Computed values

Task: estimate the r2SCAN+U result for CuMoO4 (copper(II) molybdate) (P2_1/c) (metal: Li).
Answer: reduction potential vs. Li 3.21 V and Li capacity of the first reduction step 180 mAh/g